First-principles data

harmonic transition-state theory on RPBE//rev-vdW-DF2 predicts that the reaction Ti(CH3)2Cp2* → Ti(cyclo[CCHCHCHCH])(CH3)2(Cp)* + H* on Si-terminated C54-TiSi2(111) has a log10 of the backward rate constant in s⁻¹ (300 °C, per site at unit coverages) of -0.3 and a log10 of the reaction probability per collision from the gas (300 °C) of -22.6.
harmonic transition-state theory on r2SCAN+rVV10//rev-vdW-DF2 gives the reaction HCO* → CH* + O* on Si-terminated tetragonal WSi2(112) (remark: the same calculation in rev-vdW-DF2 missed its lab check on barriers; the surface itself rearranges) a log10 of the backward rate constant in s⁻¹ (300 °C, per site at unit coverages) of -8.8.
harmonic transition-state theory on RPBE//rev-vdW-DF2 gives the elementary step Si2H6* → SiH3SiH2* + H* on O-covered Ru(0001) with 5.9 preadsorbed O atoms per nm² (1.02 nm² of surface per periodic cell) (remark: an adsorbate has partly split) a log10 of the backward rate constant in s⁻¹ (300 °C, per site at unit coverages) of 12.7.
harmonic transition-state theory on r2SCAN+rVV10//rev-vdW-DF2 predicts that Cl loss from adsorbed SiCl3N(C(CH3)(NCH(CH3)2))(CH(CH3)2) to give SiCl2N(C(CH3)(NCH(CH3)2))(CH(CH3)2)* and Cl* on the Si termination of CoSi2(111) (remark: the same calculation in rev-vdW-DF2 missed its lab check on barriers) has a log10 of the backward rate constant in s⁻¹ (300 °C, per site at unit coverages) of -11.6 and a log10 of the reaction probability per collision from the gas (300 °C) of -12.1.
harmonic transition-state theory on r2SCAN+rVV10//rev-vdW-DF2 gives the reaction SiI3OC(CH3)(CHC(CH3)(O))* → acac* + SiI3* on Ni/Si-terminated NiSi(111) (acac: acetylacetonate) (remark: the same calculation in rev-vdW-DF2 missed its lab check on barriers; only an estimate, as no saddle converged) a log10 of the backward rate constant in s⁻¹ (300 °C, per site at unit coverages) of -4.4 and a log10 of the reaction probability per collision from the gas (300 °C) of 0.0.
harmonic transition-state theory on rev-vdW-DF2 predicts that the reaction AlH(N(CH3)2)* → Al(N(CH3)2)* + H* on Mo(110) (remark: this method missed its lab check on barriers) has a log10 of the backward rate constant in s⁻¹ (300 °C, per site at unit coverages) of 10.7.
harmonic transition-state theory on optB88-vdW//rev-vdW-DF2 predicts that H scission step BHOC(CF3)(CHC(CF3)(O))* → BOC(CF3)(CHC(CF3)(O))* + H* on the (111) facet of Rh (remark: the same calculation in rev-vdW-DF2 missed its lab check on barriers) has a log10 of the backward rate constant in s⁻¹ (300 °C, per site at unit coverages) of 12.2.
harmonic transition-state theory on r2SCAN+rVV10//rev-vdW-DF2 predicts that the reaction Cu(hfac)2* → Cu(hfac)* + hfac* on Al-terminated θ-CuAl2(001) (hfac: hexafluoroacetylacetonate) (remark: the same calculation in rev-vdW-DF2 missed its lab check on barriers; the surface itself rearranges; it probably has a faster way to split) has a log10 of the backward rate constant in s⁻¹ (300 °C, per site at unit coverages) of -0.3.
harmonic transition-state theory on optB88-vdW//rev-vdW-DF2 gives the MoSi2(10-11) surface reaction CH3NH2* → CH2NH2* + H* (hexagonal crystal structure, Si-terminated slab) (remark: the same calculation in rev-vdW-DF2 missed its lab check on barriers; the surface itself rearranges) a log10 of the backward rate constant in s⁻¹ (300 °C, per site at unit coverages) of 0.1.
harmonic transition-state theory on RPBE//rev-vdW-DF2 predicts that CH3CHO* dissociation to CH3CO* + H* at the (111) surface of iridium (remark: the saddle is mainly another motion than the bond's breaking) has a log10 of the backward rate constant in s⁻¹ (300 °C, per site at unit coverages) of 2.2 and a log10 of the reaction probability per collision from the gas (300 °C) of -7.1.
harmonic transition-state theory on rev-vdW-DF2 predicts that the reaction NH3* + I* → NH2* + HI* on Al-terminated Al3Ta(110) (remark: this method missed its lab check on barriers) has a log10 of the backward rate constant in s⁻¹ (300 °C, per site at unit coverages) of 9.9.
harmonic transition-state theory on optB88-vdW//rev-vdW-DF2 gives CH2_ad → CH_ad + H_ad on PtSi (011) (Si-terminated, axes b < a < c) (remark: the same calculation in rev-vdW-DF2 missed its lab check on barriers; the surface itself rearranges) a log10 of the backward rate constant in s⁻¹ (300 °C, per site at unit coverages) of 1.3.
harmonic transition-state theory on RPBE//rev-vdW-DF2 predicts that AlClI3(ads) → AlClI2(ads) + I(ads) on Al-terminated γ-TiAl(110) (remark: only an estimate, as no saddle converged) has a log10 of the backward rate constant in s⁻¹ (300 °C, per site at unit coverages) of 1.8.
harmonic transition-state theory on rev-vdW-DF2 predicts that CH3NC(CH3)N* → CH3NC(CH2)N* + H* on the Al-terminated RuAl(100) surface (remark: this method missed its lab check on barriers) has a log10 of the backward rate constant in s⁻¹ (300 °C, per site at unit coverages) of 1.6.
harmonic transition-state theory on r2SCAN+rVV10//rev-vdW-DF2 gives Mo(NH2)Br_ads + H_ads → Mo(NH2)_ads + HBr_ads on Mo2N(001) (β phase, Mo/N-terminated) (remark: the same calculation in rev-vdW-DF2 missed its lab check on barriers; the saddle is only one stage's, and another may be higher; DFT didn't follow the whole path) a log10 of the backward rate constant in s⁻¹ (300 °C, per site at unit coverages) of 11.9.
harmonic transition-state theory on optB88-vdW//rev-vdW-DF2 gives the reaction Al(CH2CHCH2)(CH3)2* → Al(CH2CHCH2)(CH3)* + CH3* on Al/Co-terminated CoAl(110) (remark: the same calculation in rev-vdW-DF2 missed its lab check on barriers; the path may not begin at the reactant's pose) a log10 of the backward rate constant in s⁻¹ (300 °C, per site at unit coverages) of 6.1 and a log10 of the reaction probability per collision from the gas (300 °C) of 0.0.
harmonic transition-state theory on RPBE//rev-vdW-DF2 gives the reaction SiI3* → SiI2* + I* on Ni-terminated δ-Ni2Si(100) (axes b < a < c) (remark: a bond is so stretched that an adsorbate may be little more than its pieces; no saddle was found on the path) a log10 of the backward rate constant in s⁻¹ (300 °C, per site at unit coverages) of 7.7.
harmonic transition-state theory on r2SCAN+rVV10//rev-vdW-DF2 gives the H2O + I → HI + OH reaction with all species adsorbed on Co/Si-terminated CoSi(100) (remark: the same calculation in rev-vdW-DF2 missed its lab check on barriers; the energy of spin polarization is rev-vdW-DF2's; the slab's lower magnetic state isn't used) a log10 of the backward rate constant in s⁻¹ (300 °C, per site at unit coverages) of 12.3.